Calculated properties

P21/c-phase ZrO$_{2}$ with 3.12% of the cation sites taken by La and 1.56% of the anion sites taken by H, stress-free, one quasi-random Zr31LaO63H cell by r2SCAN+rVV10 -> cell angle beta 98.8 degrees, cell volume per cation 35.30 Å^3
an extra Rh atom in hydrogenated amorphous carbon (a-C:H) with 36% H, charge 0, mean over cells by r2SCAN+rVV10 on r2SCAN geometries (remark: not checked against measurements; the glass is a bond-switching model) -> energy barrier to migrate 10 Å from the most stable site 2.53 eV
a-InGaZnO$_{4}$, one Ar atom by transition-state theory on rev-vdW-DF2 on r2SCAN+rVV10 geometries (remark: not checked against measurements; a learned potential made the glass; uncertain by an order of magnitude or more; a real film may be far more permeable; in some cells the gas only turns or shifts at the saddle, or the barrier is only a lower bound for its path, or a lower path may be missing, or the top is approximate, as no saddle converged, or one of the path's saddles is unconfirmed, so the barrier may be too low) -> decadic logarithm of the gas permeability coefficient in mol/(m s Pa), low-concentration limit, 25 °C, median of 5 model cells -86.7, decadic logarithm of the gas permeability coefficient in mol/(m s Pa), low-concentration limit, 200 °C, median of 5 model cells -60.0, decadic logarithm of the gas permeability coefficient in mol/(m s Pa), low-concentration limit, 400 °C, median of 5 model cells -46.4
cubic Sc2O3 [Ia-3], interstitial Mo by r2SCAN with HSE06 band edges (remark: a lower state may be missing; less sure for a partly filled d or f shell; the host's gap may be too narrow) -> (+1/0) donor level above the valence band 4.11 eV, (+1/0) donor level below the conduction band 1.58 eV
vacant Si site near the boundary between Si$_{2}$N$_{2}$O and a Si(001) substrate, 9.0 Å into the Si from interface 2, at a site bonded to 4 Si by HSE (remark: one site in one model; the defect moves or rebonds away from this site; this method missed its lab check; includes rebonding) -> E − E$_{v}$ of Si for the vertical -1 → -2 transition 1.22 eV, E(q = -2, geometry of q = -1) − E(q = -2, relaxed geometry) 0.29 eV, E − E$_{v}$ of Si for the vertical -2 → -1 transition 0.70 eV, E(q = -1, geometry of q = -2) − E(q = -1, relaxed geometry) 0.23 eV, configuration coordinate displacement ΔQ for the -1/-2 transition 2.4 amu^½ Å
baddeleyite (zirconia), carbon replacing oxygen adjacent to niobium replacing zirconium (C$_{\mathrm{O}}$–Nb$_{\mathrm{Zr}}$), charge -2, spin 1/2, on the O site with 4 Zr at a mean 2.21 Å, about C1 symmetry by HSE -> summed spin population Σρ(C) 0.00 electrons, summed spin population Σρ(Nb) 0.73 electrons, summed spin population Σρ(O) 0.17 electrons, summed spin population Σρ(Zr) 0.10 electrons
HF attack on the germanium model cluster Ge(GeH$_{3}$)(OH)$_{2}$-GeH$_{3}$ with Ge–Ge bond rupture in aqueous solution, 2 further explicit waters, etchant at 1 mol/L, direct path with no adduct by ωB97M-V/SMD//B3LYP-D4 (remark: this method missed its lab check) -> electronic energy change on forming the reactant complex from the isolated reactants -37.7 kJ/mol, electronic energy of the first transition state relative to the separated reactants (Ge-F forms, Ge-Ge breaks and 2 H transfers) 87.4 kJ/mol, E$_{el}$(INT, bond broken, new group on the center) − E$_{el}$(separated reactants) 70.7 kJ/mol, relative electronic energy of TS2 (H transfer, separated reactants as zero) 71.3 kJ/mol, electronic energy ΔE of the product complex referenced to the free reactants -52.5 kJ/mol
zinc-blende GaAs [F-43m], Sn on As's site, net spin 1 μB at charge 0 and 0 μB at charge -1 by HISS (remark: this method missed its lab check) -> (0/−1) acceptor level above the valence band 0.30 eV, (0/−1) acceptor level below the conduction band 1.42 eV [lab value: GaAs (F-43m): defect level above the valence band = 0.17 eV (for Sn, acceptor, on As site), defect level above the valence band = 171 meV, or 0.171 eV (for Sn, acceptor, As site)]